Calculated properties

Compound; Symmetry; measured; Functional; Remark; B0 [GPa]
rock salt indium(III) phosphide; Fm-3m; bulk modulus 130 GPa (NaCl, high-pressure phase, extrapolated to zero pressure, ADXD); MACE-MPA-0 (machine-learned potential); -; 81
Cu3AgBr4; P-43m; -; GFN1-xTB (tight binding); -; 48
ScYN2; P3m1; -; MACE-MPA-0 (machine-learned potential); doubtful; 134
InGa3As4; P-43m; -; MACE-MPA-0 (machine-learned potential); -; 56
HfNb3N4; C2/m; -; PET-OMat-S (machine-learned potential); -; 303
Mg4SnO5; R-3m; -; MACE-MPA-0 (machine-learned potential); -; 137
Hf2NbC3; P-3m1; -; SevenNet-0 (machine-learned potential); -; 268
InGaAlAs3; P3m1; -; PET-OMat-S (machine-learned potential); -; 57